Calculated properties

Calculations on a Zn atom (bonded to 4 O; 3.24 Å from the defect) at interstitial H (charge -1; as a hydroxyl; nearest metals Zn at 2.4 Å, Zn at 2.5 Å, Ga at 2.5 Å, Zn at 2.9 Å and Zn at 3.1 Å) in amorphous InGaZnO4 (cooled at 270 K/ps) with LAK on r2SCAN geometries (remark: such values missed their lab check; a learned potential made the glass; metals trap two of the electrons, and in HSE06 such forms are almost never as stable as charge +1) yield a zinc-67 quadrupolar coupling C_Q of 18.1 MHz.